Computed values

formula & case & method & remark & result \\
\hline
Ba-substituted m-phase Hf₀.₅Zr₀.₅O₂ (P21/c) with a Ba cation fraction of 6.25% and a compensating O-vacancy fraction of 3.12% & clamped to the polar phase's (001) plane at -2% biaxial strain, in its own lowest orientation, one quasi-random Hf15Zr15Ba2O62 cell & HSE06 on r2SCAN+rVV10 geometries & not checked against measurements & highest filled level relative to the polar Pca21 film's (aligned at the anions) -0.11 eV; lowest empty level relative to the polar Pca21 film's (aligned at the anions) -0.05 eV \\
elementary step HCOOH* ⟶ HCOO* + H* on a Ru(0001) surface precovered with hexafluoroacetylacetonate at 1.3 nm⁻² & 1.59 nm² cell, hfac: hexafluoroacetylacetonate & RPBE//rev-vdW-DF2 & any barrier to entering the layer is left out & energy of the transition state relative to the gas-phase reactant 0.25 eV \\
cleavage of the Si-N bond in Si(OH)₃-NHSi(OH)₃ (Si3N4 cluster model) by aqueous F⁻ in the presence of NH₄⁺ & 3 further explicit waters, etchant at 1 mol/L, its parts already together, associative path & ωB97M-V/SMD//B3LYP-D4 & this method missed its lab check; ωB97M-V's Si-N barriers are far below those from measured etch rates & Gibbs energy barrier at 25 °C (largest rise from the reactants or any minimum reached first) 35.8 kJ/mol; log10 of the Eyring rate per bond in s⁻¹ (25 °C, 1 mol/L of preassociated etchant) 6.5 \\
amorphous HfO₂ film on amorphous InGa₃Zn₂O₈ & O atom (bonded to 1 Zn at 1.93 Å and 2 Hf at 2.02 to 2.15 Å; 3.5 Å from the defect's centre; 1.9 Å into the amorphous HfO2 from the interface) at an O vacancy (charge 0; 1.1 Å into the amorphous HfO2 from the interface) in a stack & HSE06 ΔSCF & atoms' shifts narrowly missed their lab check; one small model of the interface & core-level O 1s binding-energy shift (relative to the same atom without the defect) -0.11 eV \\
zircon-type HfSiO₄ & P on the Si site neighboring P on the Si site (P_Si–P_Si), charge 0 & DFT-r2SCAN & such values missed their lab check & initial-state O 1s binding-energy shift from the perfect crystal (one atom 2.7 Å from the defect's centre, the higher in value of 2 sorts there) 1.03 eV; initial-state O 1s binding-energy shift from the perfect crystal (one atom 3.2 Å from the defect's centre) -0.23 eV; initial-state Si 2p binding-energy shift from the perfect crystal (one atom 3.5 Å from the defect's centre) -0.05 eV; initial-state O 1s binding-energy shift from the perfect crystal (one atom 3.7 Å from the defect's centre) -0.19 eV; initial-state O 1s binding-energy shift from the perfect crystal (one atom 4.0 Å from the defect's centre, the lower in value of 2 sorts there) -0.29 eV; initial-state O 1s binding-energy shift from the perfect crystal (one atom 4.0 Å from the defect's centre, the higher in value of 2 sorts there) 0.98 eV \\
gaseous GeCl3(NHtBu) & name: (tert-butylamino)trichlorogermane & G0W0@ωB97X-D3(BJ)//ωB97X-D3(BJ) & - & binding energy of occupied level 13 (counted from the highest, with levels of like energy grouped) 16.6 eV; binding energy of occupied level 14 (counted from the highest, with levels of like energy grouped) 18.1 eV; binding energy of occupied level 15 (counted from the highest, with levels of like energy grouped) 19.2 eV \\
monoclinic HfO₂ & Sc on the Hf site neighboring In on the Hf site (Sc_Hf–In_Hf), charge -1, spin 1/2, about C1 symmetry, nucleus: Hf with 7 O at 2.05 to 2.25 Å, 2.1 Å from the atom with the most spin & r2SCAN on HSE06 geometries & a lower, rearranged state exists; the isotropic part lacks core polarization & isotropic ¹⁷⁷Hf hyperfine coupling a -18.0 MHz; axial ¹⁷⁷Hf hyperfine coupling b (A∥ = a + 2b) -0.62 MHz \\
grain boundary diffusion of Cl along the Σ3(111)[11̄0] symmetric tilt boundary of fcc Ir & - & RPBE & the same calculation in r2SCAN missed its lab check & activation energy including any defect formation (along [1-10]) 2.85 eV; activation energy including any defect formation (along [11-2]) 2.85 eV; activation energy in the easiest direction minus the bulk's -0.13 eV; activation energy in the easiest direction minus the bulk's, plus the segregation energy -0.69 eV \\